DFT results

formula	space group	system	method	remark	result
aqueous cleavage of the Si-O bond of Si(OH)3-OGe(OH)3 (a cluster model of SiGe's oxide) by HF2⁻ with NH4⁺	-	3 additional explicit water molecules, 1 M preassociated etchant, associative pathway	LC-ωPBE-D3(BJ)/SMD//B3LYP-D4	this method missed its lab check; in ωB97M-V/SMD it lies below a neighboring minimum, so is no barrier from that side	TS2 free energy referenced to the free reactants (H-transfer step, T = 25 °C) 30.2 kJ mol⁻¹; Gibbs free energy of TS3 (Si-O bond cleavage) relative to the separated reactants at 25 °C 34.3 kJ mol⁻¹
freestanding (001)-oriented monoclinic Hf0.5Zr0.5O2 (P21/c) thin film with a thickness of 6 cation layers	-	Hf and Zr in alternate planes, 2×1 cell, bare, doped with 2 N for O and 1 O vacancy per 53 Å² cell, dopants in the second cation layer at the face with the lower vacuum level before doping	LDA on r²SCAN+rVV10 geometries	not checked against measurements	energy to dissolve nitrogen, consuming NH3 and producing H2O 3.127 eV per N; change in vacuum level difference upon doping (initially higher-E_vac face minus initially lower-E_vac face) -0.13 eV
monoclinic HfO2	P21/c	Nb on Hf's site next to Y on Hf's site, charge -1, spin 1/2, about C1 symmetry, nucleus: Y with 7 O at 2.17 to 2.36 Å, part of the defect, 3.3 Å from the atom with the most spin	PBEsol on HSE06 geometries	-	spin-up minus spin-down electron count in the atom's Voronoi cell 0.001 electrons
(101)-oriented alpha-cristobalite SiO2 with 4.9 Q3 Si-OH surface sites per nm²	-	band of the O-H stretch of weakly hydrogen-bonded OH bonded to Si (2 modes per cell) at the reacting site before the step Zn-O-H* + HfCl4 → Zn-O-HfCl3* + HCl (earlier: ZnMe2 binds at O-H and loses Me as CH4, then H2O replaces the grafted group's Me with OH, releasing CH4), 1.6 nm² surface cell	r²SCAN+rVV10	such values missed their lab check in r2SCAN+rVV10	harmonic band position averaged over modes with intensities as weights 3691 cm-1; harmonic wavenumber after deuteration (H → D) 2688 cm-1
amorphous InGaZnO4 (cooled at 3 K/ps)	-	O atom (neighbours Ga at 1.93 Å (which has 4 O), Zn at 1.93 Å (4 O), In at 2.10 Å (5 O), Zn at 2.34 Å (5 O); H at 2.04 Å; 1.78 Å from the defect) at an O vacancy with one H 3.7 Å away (charge -1; as H on metal; the missing O was bonded to 1 In, 1 Ga and 2 Zn; the metals nearest to the vacant site are Ga at 1.2 Å, Ga at 1.7 Å, Ga at 2.8 Å, Zn at 3.0 Å and In at 3.3 Å)	r²SCAN ΔSCF	not checked against measurements; a learned potential made the glass; it may ionize in a larger cell; metals trap two of the electrons, and in HSE06 such forms are almost never as stable as charge +1; without the cell's charged background, about 0.2 eV higher per unit of positive charge	XPS chemical shift ΔEb of the O 1s level relative to its mean in the defect-free film -0.72 eV
wurtzite GaN	P63mc	Sc on Ga's site next to Zn on Ga's site, charge 0, spin 1/2, about Cs symmetry, nucleus: Ga with 4 N at 1.91 to 1.95 Å, 3.82 Å from the atom with the most spin, mean of 2 alike	DD-PBE0 on HSE06 geometries	-	nuclear quadrupole coupling constant (NQCC) of gallium-69 -6.50 MHz; spin-up minus spin-down electron count in the atom's Voronoi cell -0.001 electrons
MgO	-	complex of a H interstitial and a substitutional Ga impurity at the Mg site, charge -2, C3v symmetry, local vibrational mode: the 2nd highest of 2, 2-fold degenerate	PBEsol at r²SCAN's lattice	-	ω_harm (78-site cell, 1 k-point) 1597 cm-1
Bi/K co-doped perovskite SrHfO3 (1 Bi_Sr + 1 K_Sr per 8 f.u.)	-	most stable of the arrangements considered, mechanically free, symmetry Pm, pseudocubic a, b, c from shortest to longest	r²SCAN+rVV10	not checked against measurements	lattice constant a 4.059 Å; lattice parameter b 4.082 Å; lattice constant c 4.083 Å; volume per formula unit 67.66 Å³; mean interoctahedral B–X–B bond angle 157.3 °; max. cell-angle deviation from 90° 0.2 °